Calculated properties

With the study of adsorption in HSE06+D4 (starting from r2SCAN's structures), we obtain for the (010) surface plane of β-zinc molybdate (slab: large) a HSE06-D4 adsorption energy of OH of 2.39 eV. Calculations on SiPSe in C2 with rev-vdW-DF2 yield a ΔEf of -0.25 eV/atom.